compound; symmetry; theory; remark; BaAu3In3–BaAu3Tl3 mixing energy (Pmmn endmembers as reference) [meV atom⁻¹]
Ba2Au6Tl5In; Pm, No. 6; TM; doubtful: it includes the strain energy of another functional's geometry; 1.418